Computed values

Calculations on BaSiF6 [R-3m] with DD-r²SCANH with spin-orbit coupling yield an Eg^dir − Eg (DD-r2SCANH) of 0.00 eV.

With r2SCAN, we obtain for Nb2CBi2 [P-3m1, trigonal] a magnetic moment per atom of 0.00 μB/atom.

With r2SCAN, we obtain for Mn9Al [P21, monoclinic] a mean atomic volume of 14.2 Å^3/atom.

With r2SCAN, we obtain for BaBeSi2O6 [P1, triclinic] a formation energy from the elements of -3.11 eV per atom.